Q: What does r2SCAN give for an O atom (bonded to 3 Ga; to 2 Ga and 1 Zn without the defect; 2.01 Å from the defect) at an O vacancy (charge +2; the missing O was bonded to 1 Ga and 2 Zn; nearest metals Ga at 2.0 Å, Ga at 3.0 Å, Zn at 3.0 Å, Zn at 3.0 Å and Ga at 3.1 Å) in amorphous InGaZnO4 cooled from the melt at 270 K/ps (remark: not checked against measurements; a learned potential made the glass; includes a lasting rearrangement of the glass; without the cell's charged background, about 0.2 eV higher per unit of positive charge; with the core hole its sign may differ)?
A: The initial-state O 1s core-level shift (CLS) from the mean O binding energy in the defect-free film is 0.96 eV and the O 1s binding energy shift in the initial-state approximation, relative to the same atom without the defect is 0.40 eV.